{"formula": "amorphous InGaZnO₄ generated with a cooling rate of 270 K/ps", "case": "O atom (bonded to 3 In and 1 Ga; to 2 In and 1 Ga without the defect; 2.53 Å from the defect) at an O vacancy holding one H (charge -1; as H on metal; the missing O was bonded to 1 In, 1 Ga and 2 Zn; nearest metals Zn at 1.7 Å, Zn at 1.8 Å, Ga at 1.8 Å, In at 2.6 Å and Zn at 3.3 Å)", "xc": "DFT (r2SCAN)", "remark": "not checked against measurements; a learned potential made the glass; it may ionize in a larger cell; metals trap two of the electrons, and in HSE06 such forms are almost never as stable as charge +1; without the cell's charged background, about 0.2 eV higher per unit of positive charge; with the core hole its sign may differ", "initial-state O 1s core-level binding energy shift relative to the O average in the defect-free film [eV]": 0.10, "ΔE_B(O 1s, initial state) with respect to the same site in the defect-free cell [eV]": 0.13}